DFT results

With PBEsol, we obtain for HfNb2Ga4 (Immm) a ΔH<sub>f</sub> of -0.37 eV per atom.
Calculations on PbHf<sub>2</sub>ZrO<sub>7</sub> (lead hafnium zirconium oxide) (P2<sub>1</sub>/m) with r2SCAN yield a ΔH<sub>f</sub> of -3.37 eV per atom.
Calculations on La<sub>2</sub>S<sub>2</sub>HF (P-6m2) with RPA@r²SCAN yield a ΔH<sub>f</sub> of -2.58 eV per atom.
With r²SCAN+D3(BJ)-ATM, we obtain for Sc<sub>2</sub>SbSe (Pmmn) a ΔH<sub>f</sub> of -1.50 eV per atom.
With HSE06, we obtain for the Au-Al compound Au<sub>5</sub>Al (P4/mmm) (remark: doubtful: it relaxed to a cell whose proportions differ from the given one's by over 8%) a ΔH<sub>f</sub> of -0.14 eV per atom.
Calculations on the Sc-Ag-Cu-Al compound ScAgCuAl (F-43m) with SCAN yield a ΔH<sub>f</sub> of -0.43 eV per atom.
With r²SCAN+D3(BJ), we obtain for K<sub>2</sub>PdBr<sub>6</sub> (potassium palladium bromide) (R-3) a ΔH<sub>f</sub> of -1.31 eV per atom.
Calculations on the Sc-Ta-Au compound ScTaAu<sub>8</sub> (P4/m) with PBEsol yield a ΔH<sub>f</sub> of -0.33 eV per atom.
With MACE-MPA-0 (machine-learned potential), we obtain for In<sub>2</sub>GaP<sub>2</sub>As (Cm) a ΔH<sub>f</sub> of -0.28 eV per atom.
With PET-MAD-S 1.6 (machine-learned potential), we obtain for Hf<sub>4</sub>NbC<sub>4</sub> (hafnium niobium carbide) (I4/m) a ΔH<sub>f</sub> of -0.97 eV per atom.
With r2SCAN, we obtain for GeSnC (I-4m2) a ΔH<sub>f</sub> of 0.70 eV per atom.
Calculations on MnTiCl<sub>6</sub> (manganese titanium chloride) (R-3) with PBEsol yield a ΔH<sub>f</sub> of -1.36 eV per atom.
Calculations on C<sub>18</sub>H<sub>8</sub>N<sub>4</sub>Se<sub>2</sub> (C2/m) with MACE-MPA-0 (machine-learned potential) (remark: doubtful: it includes the strain energy of another functional's geometry) yield a ΔH<sub>f</sub> of 0.07 eV per atom.
Calculations on Hf<sub>9</sub>Cd<sub>3</sub>CN<sub>2</sub> (P-3m1) with PBEsol yield a ΔH<sub>f</sub> of -0.69 eV per atom.
With PBEsol, we obtain for TiRhAuSn (F-43m) a ΔH<sub>f</sub> of -0.40 eV per atom.
With rev-vdW-DF2, we obtain for HfSn<sub>4</sub>Se<sub>7</sub>Te<sub>3</sub> (P3m1) a ΔH<sub>f</sub> of -0.44 eV per atom.
Calculations on the Li-Ga compound Li<sub>8</sub>Ga (I4/mmm) with mBEEF yield a ΔH<sub>f</sub> of -0.11 eV per atom.
With PBEsol, we obtain for InSnSb (R3m) a ΔH<sub>f</sub> of 0.00 eV per atom.
Calculations on NaMnSb<sub>2</sub> (sodium manganese antimonide) (P4/nmm) with LDA (remark: doubtful: it relaxed to a cell whose proportions differ from the given one's by over 8%) yield a ΔH<sub>f</sub> of 0.01 eV per atom.
With PBEsol, we obtain for GdCu2O4 (I41/a) a ΔH<sub>f</sub> of -1.71 eV per atom.
With PBEsol, we obtain for PbMgSn<sub>2</sub>Te<sub>4</sub> (lead magnesium tin telluride) (Cmmm) a ΔH<sub>f</sub> of -0.44 eV per atom.
With SevenNet-0 (machine-learned potential), we obtain for CaCu<sub>2</sub>As<sub>2</sub> (calcium copper arsenide) (P4/nmm) a ΔH<sub>f</sub> of -0.50 eV per atom.
Calculations on SrMgNi<sub>2</sub>Si<sub>2</sub> (strontium magnesium nickel silicide) (P-3m1) with RPA@r²SCAN yield a ΔH<sub>f</sub> of -0.44 eV per atom.
Calculations on In4AlN5 (Cm) with WC (remark: doubtful: it includes the strain energy of another functional's geometry) yield a ΔH<sub>f</sub> of -0.39 eV per atom.
Calculations on FeCo3Ge (Cmcm) with SevenNet-l3i5 (machine-learned potential) yield a ΔH<sub>f</sub> of -0.18 eV per atom.
With HSE06, we obtain for Ba<sub>4</sub>Sb<sub>2</sub>S (I4/mmm) a ΔH<sub>f</sub> of -1.42 eV per atom.
With HSE06, we obtain for the La-Hg-Ga compound LaHgGa (P6<sub>3</sub>/mmc) (remark: doubtful: it includes the strain energy of another functional's geometry) a ΔH<sub>f</sub> of -0.65 eV per atom.
Calculations on Zn6Se5Te (P-3m1) with HSE06 (remark: doubtful: it includes the strain energy of another functional's geometry) yield a ΔH<sub>f</sub> of -0.49 eV per atom.
Calculations on MgCrF5 (C2/c) with PBEsol yield a ΔH<sub>f</sub> of -2.98 eV per atom.
With PET-OMat-S (machine-learned potential), we obtain for the Fe-Pd-Ni compound FePdNi<sub>6</sub> (P-6m2) a ΔH<sub>f</sub> of 0.00 eV per atom.
With rSCAN, we obtain for Sn<sub>2</sub>GePb (I-42d) (remark: doubtful: it includes the strain energy of another functional's geometry) a ΔH<sub>f</sub> of 0.10 eV per atom.
Calculations on BiPSe<sub>3</sub> (P2<sub>1</sub>/m) with PET-MAD-S 1.6 (machine-learned potential) (remark: doubtful: it relaxed to a cell whose proportions differ from the given one's by over 8%) yield a ΔH<sub>f</sub> of -0.14 eV per atom.